{"compound": "the gas-phase ligand exchange Ir(acac)(cod) + AlI3 → Ir(cod)I + Al(acac)I2", "system": "acac: acetylacetonate, cod: 1,5-cyclooctadiene", "method": "ωB97X-D3(BJ)", "entropy of the singlet transition state for step 1 of 2 relative to the separated reactants at 298 K and 1 bar [J/(mol K)]": -211.6, "ΔZPVE (TS minus isolated reactants, singlet PES, step 1 of 2) [kJ/mol]": 4.4}
{"compound": "vapor-phase conversion of HfF4 and SiCl3 into HfF3 and SiCl3F by an abstraction mechanism", "method": "ωB97X-D3(BJ)", "transition-state entropy at 298 K and 1 bar (relative to the separated reactants, doublet path) [J/(mol K)]": -167.6, "zero-point contribution to the transition-state enthalpy (relative to the separated reactants, doublet path) [kJ/mol]": 2.2}